Simulation summary

HSE predicts that v_Zn–Si_Ga in monoclinic InGaZnO4 (P2/m) (Ga and Zn ordered in rows, charge 0, spin 1/2, about C1 symmetry, nucleus: Ga with 5 O at 1.87 to 2.18 Å, 1.89 Å from the atom with the most spin) (remark: this charge is never the stable one; the isotropic part lacks core polarization) has a gallium-69 hyperfine parameter along the principal axis of weakest coupling of -96.3 MHz, a gallium-69 hyperfine parameter along the principal axis of second-strongest coupling of -97.9 MHz and a gallium-69 hyperfine parameter along the principal axis of strongest coupling of -100 MHz. r²SCAN+rVV10 predicts that the band of the bend of SiH bonded to three Si (2 modes per cell) at the reacting site after the step Si-H* + HfCp(NMe2)3 → Si-Hf(C5H5)(NMe2)2* + HNMe2 on H-passivated Si(100)-2×1 surface made up of H–Si–Si–H dimers (1.2 nm² surface cell) (remark: the product may have lower forms) has a lowest harmonic normal-mode frequency within the band of 612 1/cm and a harmonic wave number of the uppermost mode in the band of 641 1/cm. transition-state theory on PBEsol gives a single Cu adatom on Ta(110) with Co in a quarter of its top layer (remark: not checked against measurements; the added element's arrangement is assumed; the prefactor is assumed, and may be tenfold off) a per-path rate constant for adatom exchange with a surface atom at 25 °C of 0.29 s⁻¹, a per-path rate constant for adatom exchange with a surface atom at 100 °C of 110 s⁻¹, a per-path rate constant for adatom exchange with a surface atom at 250 °C of 100000 s⁻¹ and a per-path rate constant for adatom exchange with a surface atom at 400 °C of 4.5e+06 s⁻¹. rev-vdW-DF2 gives Si-terminated hexagonal MoSi2(10-11) with adsorbed SiH3SiH2 (remark: a bond is so stretched that an adsorbate may be little more than its pieces; some starts fell apart, so it may be short-lived) a nearest-neighbor distance from adsorbate Si to surface Si of 2.39 Å, a d_min(Si–Mo), adsorbate Si to surface Mo of 2.56 Å, a d_min(H–Si), adsorbate H to surface Si of 1.74 Å, a d_min(H–Mo), adsorbate H to surface Mo of 1.94 Å, a d_max(Si-H) within the adsorbate of 1.65 Å and a d(Si–Si) in the adsorbate of 2.40 Å. ωB97M-V without VV10//ωB97X-D3(BJ) predicts that gaseous LaHCl2 (name: dichlorohydridolanthanum) (remark: not checked against measurements) has a static isotropic electronic polarizability α_iso of 11.6 Å3. r²SCAN+rVV10 predicts that the reaction Ge-O + H2O → Ge-OH + H-O of one molecule with one Ge-O bond in GeO2 (amorphous) (for one representative 1.75 Å Ge–O bond, attacked Ge coordinated by 4 O, leaving O by 2 Ge, Ge–O–Ge angle 122°) (remark: this method missed its lab check on reaction energies; a learned potential made the glass; the attacked bond doesn't fully break) has a Gibbs free energy of reaction at 25 °C with each gas at 1 bar of 0.65 eV, a Gibbs free energy of reaction at 400 °C with each gas at 1 bar of 1.29 eV and a Gibbs free energy of reaction at 900 °C with each gas at 1 bar of 2.11 eV. rev-vdW-DF2 predicts that the band of the antisymmetric Si-C stretch of CH3 bonded to Si (mixed with the rock of CH3 bonded to Si; 2 modes per cell) at the reacting site after the step C-H* + SiMe3(NMe2) → C-SiMe3* + HNMe2 on diamond(111), with one H on each top C atom (0.9 nm² cell) (remark: not checked against measurements; the product may have lower forms) has an IR intensity per cell with the field normal to the surface of 0.0 km/mol. rev-vdW-DF2 gives the reaction AlH3(N(CH3)3)* → AlH2(N(CH3)3)* + H* on Mo(110) precovered with 5.3 Br per nm² (supercell area of 1.12 nm²) (remark: this method missed its lab check on clean surfaces' barriers; the layer rearranges into a higher form than its reference, and a lower one may exist; it may split as it lands) an activation energy (E_a) relative to the adsorbed reactant state of 0.20 eV. transition-state theory on optB88-vdW//r²SCAN+rVV10 gives bis(ethylcyclopentadienyl)ruthenium adsorbed on a full inhibitor layer of trichloro(propyl)silane (bound by Si(nPr)Cl3 → SiC3H7Cl2* + Cl*; 2.0 per nm²), less one molecule per cell, on clean (111) facet of Cu (surface cell area 1.48 nm²) (remark: not checked against measurements; with estimated vibrations) an activation energy for molecular desorption from the Arrhenius equation at 250 °C of 1.27 eV, a log10[k_des,mol (s⁻¹)] at 150 °C of 3.1, a log10[k_des,mol (s⁻¹)] at 250 °C of 6.0 and a log10[k_des,mol (s⁻¹)] at 350 °C of 7.9. r²SCAN gives V_O–Cl complex near the a-SiO2/a-InGaZnO4 interface (a-InGaZnO4 side of interface 1, d = 3.3 Å) (remark: one site in one model; includes a wider rearrangement of the stack; a lower structure may be missing; not checked against measurements) an energy change on passivation, atoms exchanged with Cl2 molecules, Fermi level at midgap of amorphous InGaZnO4 (negative if exothermic) of 0.16 eV and an E_reaction (passivation by HCl, −1/2 H2) at E_F = E_midgap of a-InGaZnO4, negative for exothermic of 1.13 eV. r²SCAN+rVV10 predicts that acetic acid adsorbed on bare θ-TaN(0001), ending in Ta (coverage 1.12 per nm², intact) (remark: the surface is metastable, as it has a lower form; at best metastable, as a reacted form is lower in r2SCAN+rVV10) has a net Bader charge of the adsorbate of -1.18 e and a ΔWF on adsorption of -1.15 eV. r²SCAN predicts that an O atom (neighbours Zn at 1.92 Å (which has 3 O), Ga at 2.10 Å (5 O), In at 2.10 Å (5 O), In at 2.58 Å (6 O); 3.3 Å from the defect) at an O vacancy (charge 0; the missing O was bonded to 1 In, 1 Ga and 1 Zn; nearest metals Ga at 1.5 Å, In at 1.7 Å, Zn at 2.3 Å, In at 3.2 Å and Zn at 3.4 Å) in amorphous phase of In-Ga-Zn-O with 4:2:3 cation stoichiometry (remark: not checked against measurements; a learned potential made the glass; with the core hole its sign may differ) has an initial-state O 1s binding energy relative to the average for oxygen in the defect-free film of 0.18 eV and an initial-state ΔBE(O 1s) vs. the same atom without the defect of 0.39 eV.